Calculated properties

Compound & Space group & Case & Theory & Remark & Result \\
\hline
CsNa2SbSe4 & I-42m, no. 121 & neutral point defect Sb_Na, 32-atom supercell, elemental reference states & DFT (PBEsol) & - & energy of formation 2.78 eV \\
Zn2SnO4 & Cmmm & (110) surface, 9.6 Å film & DFT (PBEsol) & - & surface formation energy 0.46 J m-2 \\
AlIrLiNb(110) & F-43m, no. 216 & 4.3 Å slab & r2SCAN meta-GGA & - & surface formation energy 2.19 J m-2 \\
Mg4YPt2 & P42/mnm & neutral Pt vacancy, 28-atom cell, from the pure elements & DFT (PBEsol) & - & energy of formation 2.52 eV \\
Ir2Si2U(100) & P4/nmm, no. 129 & 4.1 Å slab & PBEsol+SOC & not the ground state & electron work function 3.67 eV \\
OTi2Zn & P2_1/m, no. 11 & neutral point defect Ti_i, 32-atom supercell, elemental reference states & DFT (PBEsol) & - & energy of formation 1.91 eV \\
Al3As2InSb2(11-20) & P3m1, no. 156 & 10.6 Å slab & optB88-vdW & - & calculated bandgap 0.97 eV \\
AlCoMn2(110) & P4mm, no. 99 & 4.0 Å slab & BEEF-vdW & - & electron work function 4.60 eV \\